vdW-DF3-opt2 predicts that Ag7Cu (C2/m, no. 12) has a density of states within about 0.2 eV of the Fermi level of 0.255 states/eV per atom.
HSE predicts that YIr2GeP (I4mm, no. 107) has a volume of 16.3 Å³/atom.
HSE gives UCuAs2 (P4/nmm, no. 129) (ε_biax = +1% in the (001) plane) a density of states within about 0.2 eV of the Fermi level of 0.263 states/eV per atom and a spin polarisation near the Fermi level of 35.31 %.
AM05 gives RbTaP2O8 (C2/m, no. 12) (uniaxial strain ε = +1.5% along [001]) (remark: doubtful) an electron effective mass of 1.08 m_e.